Simulation summary

The reaction GaCl3 → GaCl2* + Cl* at a full inhibitor layer of aniline (bound by aniline → C6H6N* + ½ H2; 4.5 per nm²), less one molecule per cell, on bare TiN(100) slab (1.78 nm² cell, gas at 10 Pa) was studied in transition-state theory on r²SCAN+rVV10 (remark: not checked against measurements; from a constrained structure, not a true saddle; no saddle was found; with estimated vibrations), where its log10 of the reactive sticking probability at 250 °C equals 0.0.